Formula	Case	Theory	Remark	Instantaneous slab kinetic energy (t = 41 fs) [eV]	Instantaneous slab kinetic energy (t = 50.6 fs) [eV]	Instantaneous slab kinetic energy (t = 56.1 fs) [eV]	Instantaneous slab kinetic energy (t = 67.5 fs) [eV]	Instantaneous slab kinetic energy (t = 114.2 fs) [eV]	Instantaneous slab kinetic energy (t = 153.5 fs) [eV]
initially bare TiN(100), after adding 8.4 Cl per nm²	one impact of a neutral 25 eV Ar atom, perpendicular impact on a slab at 0 K, lateral offsets of 1.36 Å from Cl lying 2.2 Å above the uppermost host atom and 1.01 Å from N lying 0.3 Å below it, depth positive below that atom	r2SCAN molecular dynamics	one trajectory, not a mean	6.37	7.75	8.42	10.39	9.37	10.73